DD-r2SCANH with spin-orbit coupling predicts that AsAu3Cs3Sb (No. 160) has a DD-r²SCANH Eg(min. direct) − Eg(fundamental) of 0.20 eV.
DD-r2SCANH with spin-orbit coupling gives Lu2NaPS2 (No. 166) a DD-r²SCANH Eg(min. direct) − Eg(fundamental) of 1.17 eV.
DD-r2SCANH with spin-orbit coupling gives AuKS2 (No. 127) a DD-r²SCANH Eg(min. direct) − Eg(fundamental) of 0.39 eV.
DD-r2SCANH with spin-orbit coupling predicts that HgBr2 (mercury dibromide) (No. 62) has a DD-r²SCANH Eg(min. direct) − Eg(fundamental) of 0.30 eV.